Task: estimate the r²SCAN result for Ba3Sc2ZrS5O4 (space group P1).
Answer: ΔEf -2.7 eV/atom